Simulation summary

| formula | space group | system | theory | remark | result |
|---|---|---|---|---|---|
| GaInTe2 | P-6m2 | Cd(In) defect, 1 in 8 | DFT-LDA | doubtful | net spin magnetization integrated over the cell 0.000 μ_B; highest spin magnetic moment among all atomic sites 0.000 μ_B |
| TiNi4GeO8 | F-43m | N(O) defect (next to 1 Ge), 12.5% N | PBE+U | not the ground state | net spin magnetization integrated over the cell 7 μ_B; highest spin magnetic moment among all atomic sites 1.786 μ_B |
| GeSiO4 | Cmmm | Bi(Ge) defect, 1 in 4 | DFT (PBEsol) | doubtful | net spin magnetization integrated over the cell 0.373 μ_B; highest spin magnetic moment among all atomic sites 0.095 μ_B |
| ilmenite-type NbLiO3 | - | Pb(Li) defect, 1 in 8 | DFT-LDA | - | net spin magnetization integrated over the cell 0.941 μ_B; highest spin magnetic moment among all atomic sites 0.275 μ_B |
| beta-Si3N4 | P63/m | neutral V(N) defect (site 1 of 2), 42-atom cell | DFT (PBE) | - | net spin magnetization integrated over the cell 0.999 μ_B; highest spin magnetic moment among all atomic sites 0.104 μ_B |
| ScLuSi2O7 | C2 | neutral V(Si) defect, 33-atom cell | DFT (PBEsol) | - | net spin magnetization integrated over the cell 4 μ_B; highest spin magnetic moment among all atomic sites 0.903 μ_B |
| ZrHfO4 | P-4m2 | neutral V(Hf) defect, 24-atom cell | DFT-LDA | - | net spin magnetization integrated over the cell 4.001 μ_B; highest spin magnetic moment among all atomic sites 0.542 μ_B |
| Ca4GeN4 | P21/c | Sb substituting for Ge, 1 in 4 | DFT (r2SCAN) | doubtful | net spin magnetization integrated over the cell 0.377 μ_B; highest spin magnetic moment among all atomic sites 0.013 μ_B |
| MoW3Se7Te | P3m1 | neutral Mo(Se) defect (site 5 of 7), 36-atom cell | rev-vdW-DF2 | - | net spin magnetization integrated over the cell 1.999 μ_B; highest spin magnetic moment among all atomic sites 1.357 μ_B |
| tsumoite (BiTe) | - | neutral Bi(Te) defect (site 3 of 3), 36-atom cell | PBE+D3(BJ) | doubtful | net spin magnetization integrated over the cell 0.246 μ_B; highest spin magnetic moment among all atomic sites 0.015 μ_B |
| Mo3WSe2Te6 | P3m1 | Bi(Mo) defect (site 1 of 3), 1 in 9 | DFT-LDA | doubtful | net spin magnetization integrated over the cell 0.004 μ_B; highest spin magnetic moment among all atomic sites 0.002 μ_B |
| NiSr2TeO6 | I4/m | Ba(Sr) defect, 1 in 6 | DFT (PBEsol) | not the ground state | net spin magnetization integrated over the cell 5.999 μ_B; highest spin magnetic moment among all atomic sites 1.545 μ_B |
| Ba2SrTi3O9 | P4mm | Ga substituting for Ti (site 3 of 3), 1 in 6 | PBE0 | doubtful | net spin magnetization integrated over the cell 0.000 μ_B; highest spin magnetic moment among all atomic sites 0.071 μ_B |
| wurtzite AlAs | P63mc | neutral Al vacancy, 36-atom cell | DFT (PBEsol) | doubtful | net spin magnetization integrated over the cell 0.243 μ_B; highest spin magnetic moment among all atomic sites 0.038 μ_B |
| 2H-SiC | P63mc | As substituting for C, 1 in 24 | PBEsol+D3(BJ) | doubtful | net spin magnetization integrated over the cell 0.319 μ_B; highest spin magnetic moment among all atomic sites 0.005 μ_B |
| hexagonal LiO | P63/mmc | neutral V(Li) defect (site 2 of 2), 32-atom cell | mBJ | - | net spin magnetization integrated over the cell 1 μ_B; highest spin magnetic moment among all atomic sites 0.174 μ_B |
| FeLi2P2S6 | P312 | Te(S) defect, 16.7% Te | DFT (PBE) | - | net spin magnetization integrated over the cell 4 μ_B; highest spin magnetic moment among all atomic sites 3.162 μ_B |
| MoWSSe3 | P3m1 | neutral V(Mo) defect, 24-atom cell | PBE+D3(BJ) | doubtful | net spin magnetization integrated over the cell 0.374 μ_B; highest spin magnetic moment among all atomic sites 0.078 μ_B |
| Si-I | - | Bi(Si) defect, 1 in 32 | DFT-LDA | doubtful | net spin magnetization integrated over the cell 0.000 μ_B; highest spin magnetic moment among all atomic sites 0.000 μ_B |
| Al2NP | P3m1 | Mg(Al) defect (4-fold site), under +1% of biaxial strain in the (0001) plane (on the ordered crystal's own axes), 1 in 18 | SCAN | doubtful: the moment doesn't fit the electron count, so bands are partly filled on this k-mesh | net spin magnetization integrated over the cell 0.589 μ_B; highest spin magnetic moment among all atomic sites 0.057 μ_B |
| W4S5Se3 | P3m1 | Ta(W) defect (site 4 of 4), 1 in 12 | PBE+D3(BJ) | doubtful | net spin magnetization integrated over the cell 0.205 μ_B; highest spin magnetic moment among all atomic sites 0.034 μ_B |
| ZB InAs | - | neutral F(i) defect, 32-atom cell | HSE06+D3(BJ) | doubtful | net spin magnetization integrated over the cell 3 μ_B |
| MoWS2Te2 | P3m1 | Cl(S) defect (next to 3 Mo), 1 in 8 | PBE+D3(BJ) | doubtful | net spin magnetization integrated over the cell 0.250 μ_B; highest spin magnetic moment among all atomic sites 0.073 μ_B |
| CrSr2O4Cl | Pbcm | neutral V(O) defect (site 2 of 2), 32-atom cell | r2SCAN+rVV10 | - | net spin magnetization integrated over the cell 6 μ_B; highest spin magnetic moment among all atomic sites 1.865 μ_B |
| TaAlPb2O6 | P4/mmm | W(Ta) defect, 1 in 4 | DFT (PBE) | doubtful: the moment doesn't fit the electron count, so bands are partly filled on this k-mesh | net spin magnetization integrated over the cell 0.777 μ_B; highest spin magnetic moment among all atomic sites 0.415 μ_B |
| PbSiC2 | P3m1 | neutral Li(i) defect, 36-atom cell | PBE+D3 | doubtful | net spin magnetization integrated over the cell 0.000 μ_B; highest spin magnetic moment among all atomic sites 0.000 μ_B |
| HfNCl | R-3m | neutral F interstitial, 24-atom cell | DFT-LDA | - | net spin magnetization integrated over the cell 0.969 μ_B; highest spin magnetic moment among all atomic sites 0.402 μ_B |
| rooseveltite (BiAsO4) | - | neutral H(i) defect, 24-atom cell | DFT (r2SCAN) | - | net spin magnetization integrated over the cell 1 μ_B; highest spin magnetic moment among all atomic sites 0.235 μ_B |
| La3Al3N2O6 | Cm | neutral Al vacancy (3-fold site), 28-atom cell | DFT (r2SCAN) | - | net spin magnetization integrated over the cell 1 μ_B; highest spin magnetic moment among all atomic sites 0.304 μ_B |
| Al2AsSb | P3m1 | neutral As-on-Al antisite (site 6 of 6), 48-atom cell | hybrid DFT (HSE06) | - | net spin magnetization integrated over the cell 0.000 μ_B; highest spin magnetic moment among all atomic sites 0.000 μ_B |
| TiS3 | - | neutral V(S) defect (4-fold site) in a sheet, 32-atom cell | DFT (PBEsol) | doubtful: the moment doesn't fit the electron count, so bands are partly filled on this k-mesh | net spin magnetization integrated over the cell 1.111 μ_B; highest spin magnetic moment among all atomic sites 0.172 μ_B |
| beta-Y2Si2O7 | - | Bi(Si) defect, 1 in 6 | DFT (PBEsol) | - | net spin magnetization integrated over the cell 0.999 μ_B; highest spin magnetic moment among all atomic sites 0.289 μ_B |